{"formula": "oxygen-vacancy–hydrogen complex near the interface of an amorphous Al2O3 film on amorphous InGaZn4O7", "case": "6.4 Å from interface 1 on the amorphous InGaZn4O7 side", "xc": "DFT-HSE06", "remark": "one site in one model; the passivant doesn't stay bonded at the defect; includes a wider rearrangement of the stack; not checked against measurements", "binding energy of H relative to interstitial H at 6.9 Å into the amorphous InGaZn4O7, positive for bound, EF at the a-InGaZn4O7 CBM [eV]": 0.15}